Simulation summary

| Compound | Space group | Method | Remark | top zone-centre optical mode [cm⁻¹] |
|---|---|---|---|---|
| eta-Ti₃N₂ | - | PET-OMat-S (machine-learned potential) | without LO-TO splitting | 538 |
| Sc₂AgGa₃ intermetallic | P3m1, trigonal | MACE-MPA-0 (machine-learned potential) | without LO-TO splitting | 234 |
| ZrPtAl | P-62m | PBEsol | without LO-TO splitting | 328 |
| TaRu5 | Cmmm | r2SCAN | without LO-TO splitting | 241 |